Calculated properties

Formula  Space group  Case  Theory  Remark  Result
hexagonal close-packed aluminum  -  -  DFT (PBEsol)  -  density of electronic states g(E) within roughly 0.4 eV on either side of the Fermi level 0.429 states/eV per atom
PdPtAg10  C2/m, no. 12  -  WC  -  density of electronic states g(E) within roughly 0.4 eV on either side of the Fermi level 0.280 states/eV per atom
Zr2Al  Amm2, no. 38  -  BEEF-vdW  -  density of electronic states g(E) within roughly 0.4 eV on either side of the Fermi level 0.847 states/eV per atom
BaSr3Ga4Si4  P-6m2, no. 187  -  r2SCAN meta-GGA  -  density of electronic states g(E) within roughly 0.4 eV on either side of the Fermi level 0.357 states/eV per atom; maximum phonon frequency at Γ (simulation cell) 364.4 cm-1; ΔE_mix vs. P-6m2 SrGaSi and P-6m2 BaGaSi 7.958 meV per atom
ZnCuIr4Sn4  C2/m, no. 12  -  HSE06 hybrid DFT  -  density of electronic states g(E) within roughly 0.4 eV on either side of the Fermi level 0.353 states/eV per atom; ΔE_mix vs. P-3m1 ZnIr2Sn2 and P-3m1 CuIr2Sn2 -2.443 meV per atom
Y6In3PN2  C2/m, no. 12  fixed Sc6In3PN2 cell  vdW-DF2  -  density of electronic states g(E) within roughly 0.4 eV on either side of the Fermi level 0.444 states/eV per atom
Ti3WCo2  P4/mmm  -  r2SCAN meta-GGA  -  density of electronic states g(E) within roughly 0.4 eV on either side of the Fermi level 0.882 states/eV per atom
paramontroseite vanadium dioxide  Pnma, no. 62  +1% (001) biaxial strain  optPBE-vdW  -  density of electronic states g(E) within roughly 0.4 eV on either side of the Fermi level 0.558 states/eV per atom; spin polarisation of the electronic states near the Fermi level 92.95 %; maximum atom-resolved spin moment 1.043 μB; strain-induced change in total energy 1.165 meV per atom; average of the two in-plane principal stresses (tension taken as positive) 2.023 GPa
Ta2NiIrPt2Zn2  C222, no. 21  -  r2SCAN+rVV10  -  density of electronic states g(E) within roughly 0.4 eV on either side of the Fermi level 0.485 states/eV per atom
Rh4As4Te3S  Cm, no. 8  fixed Rh4As4Se3S cell  r2SCAN meta-GGA  -  density of electronic states g(E) within roughly 0.4 eV on either side of the Fermi level 0.088 states/eV per atom
Ta6CN5  Amm2, no. 38  -  DFT (PBEsol)  -  density of electronic states g(E) within roughly 0.4 eV on either side of the Fermi level 0.126 states/eV per atom; VRH shear modulus G 191.7 GPa; aggregate Young's modulus Y (VRH) 479.9 GPa; Poisson's ratio from the Hill-averaged bulk and shear moduli 0.252; longitudinal sound velocity vl (polycrystalline) 6.362 km s⁻¹; shear sound speed (polycrystalline) 3.665 km s⁻¹
Ta3W6NbNi2  Immm, no. 71  -  DFT (PBEsol)  -  density of electronic states g(E) within roughly 0.4 eV on either side of the Fermi level 0.822 states/eV per atom; VRH shear modulus G 94.15 GPa; aggregate Young's modulus Y (VRH) 252.0 GPa; Poisson's ratio from the Hill-averaged bulk and shear moduli 0.339; longitudinal sound velocity vl (polycrystalline) 4.823 km s⁻¹; shear sound speed (polycrystalline) 2.383 km s⁻¹
Nb6CN5  R32, no. 155  -  r2SCAN meta-GGA  -  density of electronic states g(E) within roughly 0.4 eV on either side of the Fermi level 0.321 states/eV per atom
Sc2BN3  C2/m, no. 12  -  BEEF-vdW  -  density of electronic states g(E) within roughly 0.4 eV on either side of the Fermi level 0.146 states/eV per atom
IrGe  P63/mmc, no. 194  -  rev-vdW-DF2  -  density of electronic states g(E) within roughly 0.4 eV on either side of the Fermi level 0.408 states/eV per atom; maximum phonon frequency at Γ (simulation cell) 220.0 cm-1
HfZrV10  C2/m, no. 12  +1.6% (001) biaxial strain  r2SCAN meta-GGA  -  density of electronic states g(E) within roughly 0.4 eV on either side of the Fermi level 1.556 states/eV per atom; average of the two in-plane principal stresses (tension taken as positive) 2.388 GPa
MnCuPtAu  Pmmm, no. 47  -  r2SCAN meta-GGA  -  density of electronic states g(E) within roughly 0.4 eV on either side of the Fermi level 0.230 states/eV per atom; maximum phonon frequency at Γ (simulation cell) 237.8 cm-1; maximum atom-resolved spin moment 4.253 μB
Fe2CoSi  C2/m, no. 12  -  DFT (PBEsol)  doubtful: it relaxed to a cell whose proportions differ from the given one's by over 8%  density of electronic states g(E) within roughly 0.4 eV on either side of the Fermi level 0.982 states/eV per atom; spin polarisation of the electronic states near the Fermi level -37.28 %; maximum phonon frequency at Γ (simulation cell) 363.2 cm-1; maximum atom-resolved spin moment 2.105 μB
Ca2RhAgN  P4/mmm, no. 123  -  r2SCAN meta-GGA  -  density of electronic states g(E) within roughly 0.4 eV on either side of the Fermi level 0.366 states/eV per atom
Sr3MgAg2  P4/mmm, no. 123  -  SG4  -  density of electronic states g(E) within roughly 0.4 eV on either side of the Fermi level 0.775 states/eV per atom
Y6LuScO2  Fm-3m, no. 225  -  HSEsol  -  density of electronic states g(E) within roughly 0.4 eV on either side of the Fermi level 0.954 states/eV per atom; maximum phonon frequency at Γ (simulation cell) 299.8 cm-1; ΔE_mix vs. Pm-3m Y3ScO and Pm-3m Y3LuO 2.163 meV per atom
ScCo2Ag  P4/mmm, no. 123  -  DFT-LDA  -  density of electronic states g(E) within roughly 0.4 eV on either side of the Fermi level 1.113 states/eV per atom; spin polarisation of the electronic states near the Fermi level -77.04 %; maximum atom-resolved spin moment 1.016 μB
Sn3Ge4  R-3m, no. 166  -  r2SCAN meta-GGA  -  density of electronic states g(E) within roughly 0.4 eV on either side of the Fermi level 0.052 states/eV per atom
Ti4O  Pm-3m, no. 221  -  HSEsol  -  density of electronic states g(E) within roughly 0.4 eV on either side of the Fermi level 0.484 states/eV per atom
Sc3Zr2TiCo6  Cmmm, no. 65  under biaxial strain of +2.4% in the (001) plane, other dimensions fixed  r2SCAN meta-GGA  doubtful  density of electronic states g(E) within roughly 0.4 eV on either side of the Fermi level 0.431 states/eV per atom; spin polarisation of the electronic states near the Fermi level 44.81 %; maximum atom-resolved spin moment 1.359 μB; strain-induced change in total energy 15.71 meV per atom; average of the two in-plane principal stresses (tension taken as positive) 6.411 GPa
HfZrB4  Pmmm, no. 47  (1+1) SL  MS2  -  density of electronic states g(E) within roughly 0.4 eV on either side of the Fermi level 0.098 states/eV per atom
CuIr2Sn2  C2/m  -  r2SCAN meta-GGA  -  density of electronic states g(E) within roughly 0.4 eV on either side of the Fermi level 0.477 states/eV per atom; maximum phonon frequency at Γ (simulation cell) 207.0 cm-1
TaMo4W  Amm2  -  DFT (PBEsol)  -  density of electronic states g(E) within roughly 0.4 eV on either side of the Fermi level 0.510 states/eV per atom; VRH shear modulus G 127.2 GPa; aggregate Young's modulus Y (VRH) 330.8 GPa; maximum phonon frequency at Γ (simulation cell) 255.0 cm-1; ΔE_mix vs. Cmmm Ta5W and Cmmm Mo5W -83.83 meV per atom; Poisson's ratio from the Hill-averaged bulk and shear moduli 0.300
Sr2AgSn  C2, no. 5  -  optB88-vdW  -  density of electronic states g(E) within roughly 0.4 eV on either side of the Fermi level 0.743 states/eV per atom
Zr6Ti4CuAg  I4/mmm, no. 139  -  r2SCAN+rVV10  -  density of electronic states g(E) within roughly 0.4 eV on either side of the Fermi level 1.070 states/eV per atom
Ba4InGa5Si2  Imm2, no. 44  -  HSE12s  -  density of electronic states g(E) within roughly 0.4 eV on either side of the Fermi level 0.435 states/eV per atom
L12 HfPt3  Pm-3m  -  DFT (PBEsol)  -  density of electronic states g(E) within roughly 0.4 eV on either side of the Fermi level 0.120 states/eV per atom; maximum phonon frequency at Γ (simulation cell) 192.2 cm-1